Simulation summary

[ωB97X-D3(BJ)] the transition state of the gas-phase protolysis MnCp2 + CH3CH2OH → Mn(CH3CH2O)Cp + CpH, sextet path: Mn-C distance (breaking bond) = 2.49 Å, Mn-C Mayer bond order (breaking bond) = 0.64, H-O distance (breaking bond) = 1.36 Å, H-O Mayer bond order (breaking bond) = 0.29, Mn-O distance (forming bond) = 1.98 Å, Mn-O Mayer bond order (forming bond) = 0.51